First-principles data

Experiment gives bulk LaTe (NaCl type, Fm-3m) a band gap of 0 eV (a metal, no gap). Calculations on the (001) surface of rock-salt LaTe in Fm-3m (16.2 Å film) with DFT (LDA) yield a calculated bandgap energy of 0.0 eV.